formula & functional & remark & log10(k$_∞$/cm³ molecule⁻¹ s⁻¹) at 100 °C & log10(k$_∞$/cm³ molecule⁻¹ s⁻¹) at 200 °C & log10(k$_∞$/cm³ molecule⁻¹ s⁻¹) at 300 °C & log10(k$_∞$/cm³ molecule⁻¹ s⁻¹) at 400 °C \\
\hline
the gas-phase ligand exchange NbF5 + BCl3 → NbClF4 + BCl2F & transition-state theory with Eckart tunneling on PW6B95-D3(BJ)//ωB97X-D3(BJ) & not checked against measurements; overstated, as the saddle lies below the reactants & -14.9 & -14.8 & -14.7 & -14.6 \\